First-principles data

| Compound | Space group | Functional | Bulk modulus B0 [GPa] | expt. |
|---|---|---|---|---|
| La2Pd11Ga3Th4O10 | I4/mmm | DFT-r2SCAN | 149 | - |
| monoclinic Ga2CaP2 | P2/m, No. 10 | DFT-r2SCAN | 68 | - |
| half-Heusler CoTiSb | F-43m, No. 216 | DFT-r2SCAN | 154 | - |
| rhombohedral In4ZnON4 | R3m, No. 160 | r2SCAN+rVV10 | 141 | - |
| orthorhombic Mo2TiSi6 | Fmmm, No. 69 | DFT-r2SCAN | 193 | - |
| hexagonal RhTc3Y2 | P6_3/mmc, No. 194 | DFT-PBEsol | 178 | - |
| trigonal MnCo2NiAg4O8 | P312, No. 149 | r2SCAN+U | 169 | - |
| orthorhombic Be2BO4H | Pbca, No. 61 | DFT-r2SCAN | 80 | - |
| tetragonal Be6GeO8 | P-42m, No. 111 | DFT-r2SCAN | 188 | - |
| cubic NiMgTe | F-43m, No. 216 | DFT-r2SCAN | 88 | - |
| Zn3Al2Si7Se4 | P-4m2 | DFT-r2SCAN | 75 | - |
| tetragonal HgAu5Si | P4/mmm, No. 123 | DFT-r2SCAN | 128 | - |
| rhombohedral SbAsTe2Se | R3m, No. 160 | r2SCAN+rVV10 | 33 | - |
| cubic Nb6SiSb | F4_132, No. 210 | DFT-r2SCAN | 182 | - |
| rhombohedral CsClF2 | R-3m, No. 166 | DFT-r2SCAN | 21 | - |
| tetragonal TaHgO3 | P-4n2, No. 118 | DFT-r2SCAN | 132 | - |
| hexagonal VN | P6_3mc, No. 186 | DFT-r2SCAN | 245 | VN (B1, Fm-3m): bulk modulus 268 GPa (film on MgO substrate) |
| hexagonal In2NiSr6 | P-62m, No. 189 | DFT-PBEsol | 24 | - |
| hexagonal Ni3W3B2 | P-62m, No. 189 | DFT-r2SCAN | 308 | - |
| monoclinic Lu2Ca2NaAsS4 | C2/m, No. 12 | DFT-r2SCAN | 63 | - |
| L10 ZrHg | P4/mmm | DFT-PBEsol | 117 | - |
| AgCuHgZnBr6 | P2 | r2SCAN+rVV10 | 19 | - |
| tetragonal NiLaC | P4_2/mmc, No. 131 | DFT-r2SCAN | 122 | - |
| monoclinic Sc5Cu9Se12 | P2, No. 3 | r2SCAN+rVV10 | 73 | - |
| K2Sn2O3 | I213 | DFT-r2SCAN | 27 | - |
| rhombohedral InGeAsS | R3m, No. 160 | r2SCAN+rVV10 | 33 | - |
| Si7C8P | F-43m | DFT-r2SCAN | 229 | - |
| orthorhombic Nb2Bi4PbO11Te | Pmc2_1, No. 26 | DFT-r2SCAN | 58 | - |
| orthorhombic Ga2Te3 | Imm2, No. 44 | r2SCAN+rVV10 | 30 | - |
| monoclinic CrFeBi2O6 | Pc, No. 7 | r2SCAN+U | 117 | - |
| rhombohedral NiFe3SrP12 | R-3, No. 148 | DFT-r2SCAN | 153 | - |
| La3AlO | Pm-3m | r2SCAN+rVV10 | 73 | - |